DFT results

Li₂ZnGe₂Si₂ in I4̄ by r2SCAN => theoretical band-gap energy 0.2 eV
Eu(OH)₃ in P1̄ by r2SCAN+rVV10 => enthalpy of formation -1.9 eV/atom; vs experiment: Eu(OH)3 (P63/m): formation enthalpy -1332 kJ/mol, or -1.972 eV/atom (298 K)